Simulation summary

formula & symmetry & method & result \\
\hline
CaNb4O11 & P6322 & r2SCAN shifted to the HSE06 gap & threshold energy for direct absorption of 1 per micrometer 4.34 eV; calculated excess of the optical onset over the energy gap 0.10 eV; threshold energy for direct absorption of 10 per micrometer 4.65 eV; α$_{direct}$ at λ = 589 nm 0.00 per μm; limiting efficiency of a 0.5-micrometre-thick solar cell based on the direct absorption spectrum 0.0 % \\
Y$_{2}$FeNi & Amm2 & r²SCAN & incompressibility 69 GPa \\